formula; space group; case; functional; remark; work function [eV]
RuIr2Cu2Al4; No. 119; (100) surface plane, 4.0 Å thick film; PBEsol; -; 4.47
USbTe; No. 129; (100) surface plane, 8.5 Å thick film; HSE03; doubtful: this k-mesh is coarse for a metal; 4.17
TiPdZn2; No. 216; (110) surface plane, 6.5 Å thick film; HSE06; -; 4.22
TiPdNiAu; -; (100) film, about 8 Å thick; PBEsol; -; 4.57
Ag2Al; No. 15; (100) surface plane, 7.1 Å thick film; BEEF-vdW; doubtful; 4.49
Ti2Nb2In; -; slab cut parallel to the (010) plane, film thickness ~11 Å, plane indexed on the ordered lattice, Sn replacing the outermost In atoms; PBEsol; -; 4.25
MgPd6Zn5; No. 65; (010) surface plane, 18.4 Å thick film; vdW-DF3-opt1; -; 4.69
NaNiO2; No. 59; (100) surface plane, 11.2 Å thick film; mBEEF; -; 4.40